First-principles data

[PET-MAD-S 1.6 (machine-learned potential)] Cu2ZnSnO4 (C2/m) (remark: without LO-TO splitting): highest-frequency Γ mode without LO–TO splitting = 666 cm⁻¹
[r²SCAN+SOC] In2AgAsSe2 (I-4m2, no. 119): heat of formation = -0.48 eV atom⁻¹
[rVV10+SOC] CsRbLi4AsP (Pmm2) (remark: doubtful): orientationally averaged effective hole mass (harmonic average) = 0.430 m_e
[PET-OMat-S+D3(BJ) (machine-learned potential)] CuAl3P2Te2 (P-4m2): heat of formation = -0.39 eV atom⁻¹
[PBEsol] Ba2SiAl (R3m, no. 160): C13 = 5.06 GPa, C33 = 30.07 GPa, C44 = 3.06 GPa, orientationally averaged unscreened plasma frequency = 3.505 eV, basal-plane Drude plasma energy ħω_p = 3.976 eV, intraband plasma frequency ωp (E ∥ c) = 2.289 eV
[r2SCAN] MgY2ScP (P4/mmm): density of electronic states g(E) within roughly 0.2 eV on either side of the Fermi level = 0.936 states/eV per atom
[SCAN0] TlKO2 (P-3m1, no. 164): calculated direct band gap = 3.035 eV
[HISS] Cu2Ca2SbAs (P-6m2, no. 187): volume per atom = 21.9 A^3/atom
[PBEsol+D3] BiLiNa3Cs2As (Pm, no. 6) (remark: doubtful: the gap is so narrow that the bands may be inverted): orientationally averaged effective hole mass (harmonic average) = 0.143 m_e
[r²SCAN+D3(BJ)] SbAs5P6 (P31m, no. 157): volume per atom = 23.7 A^3/atom
[LDA] AlIrTaLi (F-43m, no. 216), external pressure of 12 GPa: volume per atom = 13.2 A^3/atom
[HSE06] HfGe (Pnma, no. 62): volume per atom = 18.2 A^3/atom
[PBEsol] MnVCs2F6 (Fm-3m, no. 225): Voigt–Reuss–Hill shear modulus = 31.14 GPa, polycrystalline Young's modulus (Hill) = 81.83 GPa, C11 = 114.5 GPa, C12 = 52.66 GPa, C44 = 31.28 GPa, maximum atom-resolved spin moment = 4.382 μB
[PBEsol] CoIr3Sb4Se4 (R3): incompressibility = 141 GPa
[WC] BaCuPF (P4/nmm): volume per atom = 18.9 A^3/atom
[HSE06] MoW2NbSi8 (Cmmm, no. 65): volume per atom = 13.6 A^3/atom